{"formula": "unsupported c-ZrO2(111) film (P-43m, 5 cation layers)", "case": "at -1.5% biaxial strain, bare, held to its symmetry", "xc": "r2SCAN on r2SCAN+rVV10 geometries", "remark": "not checked against measurements", "energy of the equally strained crystal that it was cut from relative to the bulk monoclinic (P21/c) phase without strain [meV per cation]": 128.2}
{"formula": "unsupported r-HfO2(111) film (R3, 5 cation layers)", "case": "indexed on a 5.1 × 5.1 × 5.1 Å cell, at -1.5% biaxial strain, bare, faces named by its polarization as cut", "xc": "r2SCAN on r2SCAN+rVV10 geometries", "remark": "not checked against measurements", "energy of the equally strained crystal that it was cut from relative to the bulk monoclinic (P21/c) phase without strain [meV per cation]": 228.7}